First-principles data

PET-OMat-S (machine-learned potential) gives KPb2Br5 in I4/mcm, No. 140 a bulk elastic modulus of 13 GPa.